r2SCAN meta-GGA gives WCoRuIr (Pmmm) a shear elastic modulus of 185 GPa, a Young's modulus of 462 GPa, a Poisson ratio of 0.25, a volumetric mass density of 16.6 g/cm3, a bulk modulus of 301 GPa and an elastic anisotropy index Aᵁ of 0.43.